Calculated properties

| formula | case | theory | remark | result |
|---|---|---|---|---|
| gas-phase dissociation Hf(MeCp)2Me(OMe) → Hf(MeCp)2Me + OCH3 | - | r²SCAN-D4//ωB97X-D3(BJ) | not checked against measurements | bond cleavage energy at 0 K 4.43 eV |
| elementary step cyclo[CCCHCHCHCH]* → cyclo[CCCCHCHCH]* + H* on the Ir(211) surface | - | r²SCAN+rVV10//rev-vdW-DF2 | not checked against measurements | reaction energy relative to isolated adsorbed species, without coadsorbate interactions -0.14 eV |
| polar orthorhombic (Pca21) ZrO2 with uncompensated vacancies on 4.69% of the O sites | stress-free, Zr32O61 cell, uniform polarization reversal with oxygen crossing the cation planes, through Pbcm | HSE06 on r²SCAN+rVV10 geometries | - | computed E_g (at the transition state) 2.5 eV |
| C2H4* → CH2CH* + H* on C49 TiSi2(021) (Si-terminated, a < c < b setting) | - | rev-vdW-DF2 | this method missed its lab check | forward activation barrier from the adsorbed reactant 0.82 eV; apparent activation barrier, referenced to the gas-phase reactant -0.36 eV |
| gaseous Ni(MeCp)H | name: hydrido(methylcyclopentadienyl)nickel | B2GP-PLYP-D3(BJ)//ωB97X-D3(BJ) | not checked against measurements; spin-contaminated | IP_ad 7.86 eV |
| diamond (C) | Zn_C, in its lowest form at each charge | DD-r²SCAN | the spin is unsure | (0/-) charge transition level above the VBM 2.09 eV; pressure coefficient of the (0/-1) charge transition level with respect to the valence band edge 1 meV/GPa; ∂(E_CBM − ε(0/-1))/∂P 4 meV/GPa |
| the reaction HI* + O* → OH* + I* on Ni-terminated δ-Ni2Si(100) (axes b < a < c) | - | r²SCAN+rVV10//rev-vdW-DF2 | not checked against measurements | reaction energy relative to isolated adsorbed species, without coadsorbate interactions -1.72 eV |
| H2O/amorphous SiO2 adsorption system, dried surface with strained, exposed silicon and 1.4 free OH per nm² | coverage 0.69 per nm², intact | RPA@PBEsol//r²SCAN+rVV10 | the same calculation in CCSD(T)-corrected RPA+rSE missed its lab check; one small patch, and a learned potential made the glass; the surface is metastable, as it has a lower form; at best metastable, as a reacted form is lower in r2SCAN+rVV10 | adsorbate binding energy E_b (more negative = stronger binding) -0.95 eV |